Calculated properties

We ran r2SCAN on DyCoSn2 [P-1] and found that its minimum cobalt–tin bond distance d_min is 2.47 angstrom and its minimum dysprosium–tin bond distance d_min is 3.12 angstrom. We ran r2SCAN on Zr5Sb3S [P63/mcm] and found that its single-crystal elastic constant C11 is 224 GPa, its single-crystal elastic constant C12 is 87.4 GPa, its single-crystal elastic constant C13 is 83.1 GPa, its single-crystal elastic constant C33 is 163 GPa and its single-crystal elastic constant C44 is 52.8 GPa. When Zr3Nb2Ga3 [P63/mcm] is calculated with r2SCAN, the unsigned quadrupole coupling constant (QCC) of Nb is 17.4 MHz, the Nb NQR frequency ν_NQR (highest line) is 2.90 MHz, the electric field gradient (EFG) V_zz at gallium nuclei is 4.72 ×10²¹ V/m², the electric field gradient asymmetry η at the gallium nucleus is 0.49, the unsigned quadrupole coupling constant (QCC) of Ga is 19.5 MHz and the Ga NQR frequency ν_NQR (highest line) is 10.1 MHz. We ran r2SCAN on Na3Ag3ZnCl8 [R-3m] and found that its valence-band hole effective mass within the ab plane is 2.9 m₀ and its m_h* along c is 10 m₀. We ran r2SCAN+rVV10 on RbYSe2 [P63/mmc] and found that its V/N is 30.1 Å³ per atom. We ran r2SCAN on K2TiSi3O9 [R3] and found that its B_0 is 50 GPa. When ZrTi2Nb2 [P2/c] is calculated with r2SCAN, the unsigned quadrupole coupling constant (QCC) of Ti is 14.5 MHz, the Ti NQR frequency ν_NQR (highest line) is 3.10 MHz, the electric field gradient (EFG) V_zz at niobium nuclei is 9.40 ×10²¹ V/m², the electric field gradient asymmetry η at the niobium nucleus is 0.27, the unsigned quadrupole coupling constant (QCC) of Nb is 72.8 MHz and the Nb NQR frequency ν_NQR (highest line) is 12.1 MHz. When Zr4Ga3 [P6/mmm] is calculated with r2SCAN, the ratio of absorption cross-section to particle volume for a small sphere suspended in water at wavelengths of 400 to 700 nm is 13 μm²/μm³ and the ratio of absorption cross-section to particle volume for a small sphere suspended in water at wavelengths of 700 to 1350 nm is 4.5 μm²/μm³.